Task: estimate the r2SCAN result for Ag2CdO4 in I41/a (at 300 K).
Answer: frequency ω at which the normalized cumulative κL of 100 nm grains reaches 50% 71 1/cm and frequency ω at which the normalized cumulative κL of 100 nm grains reaches 90% 230 1/cm